{"formula": "CHf4N3", "sg": "Pm-3m", "case": "boron-on-carbon substitution (B(C)), 1 in every 4 substituted", "xc": "r²SCAN", "D(E) averaged from about 0.4 eV below to about 0.4 eV above EF [states/eV per atom]": 0.255}
{"formula": "titanium nitride", "case": "(001)-oriented surface, 10.6 Å thick film", "measured": "TiN (Fm-3m): work function = 4.7 eV", "xc": "GGA-PBE", "work function [eV]": 2.87}
{"formula": "S2Sb2SnTe2", "sg": "R3m", "case": "nanosheet, 1 ML", "xc": "rev-vdW-DF2", "calculated Eg [eV]": 0.42}
{"formula": "PbSSnTe", "sg": "R3m", "case": "neutral tin on the sulfur site (Sn(S)), supercell of 28 atoms", "xc": "GGA-PBEsol", "calculated energy separation between the highest filled and lowest empty states [eV]": 0.000}
{"formula": "gallium nitride", "case": "(11-20)-oriented surface, 8.0 Å thick film", "measured": "GaN (P63mc): electron affinity = 4.1 eV (n-type)", "xc": "WC", "electron affinity (EA) [eV]": 4.01}
{"formula": "tin monoxide", "sg": "Pmmn", "case": "gallium-on-tin substitution (Ga(Sn)), -1.6% equibiaxial strain parallel to (100), Ga doping level 25%", "xc": "rev-vdW-DF2", "unit-cell edge length a [Å]": 3.777, "unit cell dimension b [Å]": 3.725, "cell length c [Å]": 4.672, "avg. dopant–NN distance (4 neighbors) [Å]": 2.075, "relative change in volume per atom [%]": -5.231}
{"formula": "IrPd2NiSi2", "sg": "P3m1", "case": "(11-20) surface, 4.0 Å film", "xc": "r²SCAN", "work function [eV]": 4.80}
{"formula": "AlCoCu", "sg": "I4mm", "case": "(100)-oriented surface, 4.3 Å thick film", "xc": "r²SCAN", "remark": "doubtful: it includes the strain energy of another functional's geometry", "surface energy γ [J m-2]": 2.42}